First-principles data

* Mn2CrSi (space group Fm-3m): PBEsol density of electronic states g(E) within roughly 0.4 eV on either side of the Fermi level 0.884 states/eV per atom